DFT results

| Formula | Symmetry | System | Method | E_f [eV per atom] | experimental value |
|---|---|---|---|---|---|
| ScPd2Ge2 | I4/mmm | - | r2SCAN meta-GGA | -0.67 | - |
| Ac1 Sb1 Te2 | Amm2 | - | rev-vdW-DF2 | -0.91 | - |
| Bi1 Pb2 Te4 Tl1 | C2/m | - | r2SCAN+rVV10 | -0.40 | - |
| Heusler Ru2TiAl | Fm-3m | - | r2SCAN meta-GGA | -0.83 | - |
| Bi2TeCl | R-3m | - | optB88-vdW | -0.49 | - |
| B2 C1 Ir2 U1 | I4/mmm | - | GGA-PBE | -0.44 | - |
| Y2PoS | R-3m | - | GGA-PBEsol | -1.62 | - |
| Bi2 Cl1 In1 S4 | C2/m | - | optB86b-vdW | -0.64 | - |
| Co3Cu2Be3Si | I4mm | - | r2SCAN meta-GGA | -0.27 | - |
| SrSnGeO5 | C2/c | - | HSE06 hybrid DFT | -2.14 | - |
| I5 Lu4 Rh1 | C2/m | - | r2SCAN+rVV10 | -1.22 | - |
| ZrCl | P-3m1 | - | r2SCAN+rVV10 | -1.51 | ZrCl (R-3m): formation enthalpy -63 kcal/mol (single crystal, 298.15 K) |
| H1 O1 V2 | R-3m | - | r2SCAN meta-GGA | -1.17 | - |
| Ag1 Rb1 Te1 | P2_13 | - | vdW-DF-cx | -0.56 | - |
| Th2CH3 | R-3m | - | r2SCAN meta-GGA | -0.52 | - |
| Al4 P3 Si9 | P-4m2 | - | GGA-PBEsol | -0.17 | - |
| Ca3 Er1 Ga2 | Pmn2_1 | - | r2SCAN meta-GGA | -0.43 | - |
| K2GeAs2 | Ibam | - | r2SCAN+rVV10 | -0.51 | - |
| Ba2 Ge2 Hg1 | Cmmm | - | r2SCAN meta-GGA | -0.61 | - |
| Bi3 Cs2 Pd3 | P-6m2 | NM calculation | r2SCAN+rVV10 | -0.36 | - |
| CsZnSb | P63/mmc | - | r2SCAN meta-GGA | -0.51 | - |
| C2 Th1 Y1 | R-3m | - | r2SCAN meta-GGA | -0.26 | - |
| Cl3 In1 Mg1 | R3m | - | r2SCAN meta-GGA | -1.67 | - |
| C1 La2 N2 O2 | P-3m1 | - | r2SCAN meta-GGA | -2.33 | - |
| KNaNiO3 | C2/c | no spin | r2SCAN+U | -1.16 | - |
| NaSn2Bi2 | R-3m | - | r2SCAN+rVV10 | -0.11 | - |
| Ca1 Re2 Si2 | I4/mmm | - | GGA-PBEsol | -0.30 | - |
| Nb1 O6 Rb2 V1 | C2/m | - | GGA-PBEsol | -2.44 | - |
| O5 Se1 Ti1 | Cc | - | r2SCAN+rVV10 | -1.79 | - |
| B2 F2 O3 Sn1 | P31m | - | r2SCAN+rVV10 | -2.57 | - |
| C2 I1 Y2 | C2/m | - | r2SCAN+rVV10 | -0.83 | - |
| CaCl2F8 | P4/mcc | - | r2SCAN meta-GGA | -1.60 | - |